Task: estimate the DFT (PBEsol) result for BAl3As4 in Amm2 (+1.5% biaxial strain in the (100) plane).
Answer: distance from B to its farthest first-shell neighbor 2.266 Å and strain perpendicular to the (100) plane -0.839 %

Task: estimate the DFT (PBEsol) result for HfAgTeSe in R3m (at 8 GPa).
Answer: lattice constant a 3.600 Å, lattice parameter c 22.00 Å, ρ 9.946 g/cm³ and mean nearest-neighbour (NN) spacing 2.716 Å

Q: What does DFT (PBEsol) give for In1 O4 P1 in P3121, trigonal?
A: The computed minimum direct energy gap is 3.222 eV.

Task: estimate the DFT (PBE) result for L12 Ni3Ge (cell parameters taken from Ni3Mn) (remark: doubtful).
Answer: density of states within about 0.2 eV of the Fermi energy 0.471 states/eV per atom